Computed values

A F atom occupying an O lattice site complexed with a Zr atom occupying an Al lattice site in sapphire (aluminum(III) oxide) (charge -1, spin 1/2, about C1 symmetry, nucleus: Al with 5 O at 1.81 to 2.06 Å, 2.67 Å from the atom with the most spin) was studied in hybrid DFT (HSE06) (remark: the isotropic part lacks core polarization), where its isotropic component of the aluminum-27 hyperfine interaction equals 112 MHz and its ²⁷Al anisotropic hyperfine constant b (A∥ = a + 2b) equals 8.84 MHz. A S atom occupying a N lattice site complexed with a vacancy on the Al sublattice in 2H-aluminium nitride (charge +1, spin 3/2, about Cs symmetry, nucleus: Al with 4 N at 1.88 to 1.89 Å, 1.88 Å from the atom with the most spin, mean of 2 alike, the lower in isotropic coupling's size of 2 such) was studied in PBEsol on HSE06 geometries (remark: the ground state is unsure; the isotropic part lacks core polarization), where its isotropic component of the aluminum-27 hyperfine interaction equals -7.63 MHz and its ²⁷Al anisotropic hyperfine constant b (A∥ = a + 2b) equals 0.28 MHz.